Simulation summary

compound & system & theory & remark & site-averaged absolute value of C_Q for ¹¹⁵In (all In sites) [MHz] & ¹¹⁵In QCC C_Q (mean magnitude over the 3 atoms with an oxygen coordination number of 5) [MHz] & ¹¹⁵In QCC C_Q (mean magnitude over the 9 atoms with an oxygen coordination number of 6) [MHz] \\
\hline
a-In–Ga–Zn–O with cation ratio In:Ga:Zn = 1:4:1 & 12 In atoms, pristine, quenched model 4 & LAK on r2SCAN geometries & such values missed their lab check, which had only other elements; a learned potential made the glass & 199 & 244 & 184 \\